Task: estimate the GGA-PBE result for BaHfAl4 [F-43m] (+1% biaxial strain in the (111) plane).
Answer: volume 21.5 Å³ per atom